Crystal	Symmetry	Theory	Remark	top zone-centre optical mode [cm^-1]	experimental value
Pb₂MgZnS₄	#25	SevenNet-0 (machine-learned potential)	without LO-TO splitting	269	-
Au₄Ag₄Sn	#139	MACE-MPA-0 (machine-learned potential)	without LO-TO splitting	126	-
SnGeO₄	#65	SevenNet-0+D3(BJ) (machine-learned potential)	without LO-TO splitting	776	-
Sb₂Te₃	#167	PET-OMAD-S (machine-learned potential)	without LO-TO splitting	150	Sb2Te3 (rhombohedral): highest zone-centre phonon 165 cm⁻¹ (A1g mode)